compound	system	functional	remark	result
HF on Mo(321) with 10.8 preadsorbed F atoms per nm²	periodic surface cell of 1.11 square nanometres	r2SCAN+rVV10//rev-vdW-DF2	the same calculation in rev-vdW-DF2 missed its lab check on clean surfaces; it binds differently on the clean surface	shift in adsorption energy vs. the clean surface (positive if weaker) 0.32 eV
3C-SiC	Fe_{C} defect, zero net charge, vacancy-interstitial-type complex with iron off-center, concentration 1x10^20 cm^-3	PBEsol (partly with r2SCAN force constants) + T-matrix and Boltzmann transport	the same calculation in r2SCAN missed its lab check; from a small supercell, whose images affect the defect strongly; rough, as a distortion around the defect is nearly unstable	avg. phonon-defect relaxation rate 1/τ_def (f = 2 THz) 9.1 ns⁻¹; avg. phonon-defect relaxation rate 1/τ_def (f = 3 THz) 40 ns⁻¹; avg. phonon-defect relaxation rate 1/τ_def (f = 4 THz) 17 ns⁻¹; avg. phonon-defect relaxation rate 1/τ_def (f = 6 THz) 170 ns⁻¹; avg. phonon-defect relaxation rate 1/τ_def (f = 8 THz) 160 ns⁻¹; avg. phonon-defect relaxation rate 1/τ_def (f = 12 THz) 150 ns⁻¹
Ti-substituted Pca2₁ ZrO2, 6.25% of cation sites	(111)-oriented film at +2% epitaxial strain, biaxial, one Zr30Ti2O64 special quasirandom structure, uniform switching through the Pbcm phase, oxygen ions passing through the cation planes	HSE06 on r2SCAN+rVV10 geometries	-	calculated bandgap (at the transition state) 4.64 eV
clean amorphous InGaZnO4	surface Ga atom (bonded to 4 O, and to Cl of the adsorbate; 1.9 Å below the adsorbate-free surface's top heavy atom) beside intact adsorbed BCl3, adsorbed at an areal density of 0.86/nm²	r2SCAN ΔSCF on r2SCAN+rVV10 geometries	its lab check passed, but had no case like this; one small patch, and a learned potential made the glass; partly dissociated, with a bond stretched by over 18%; its calibration, in a metal, may not carry over; at best metastable, as a reacted form is lower	EB(Ga 2p3/2) (adsorbate-free surface E_vac = 0, calibrated to one experimental line) 1123.63 eV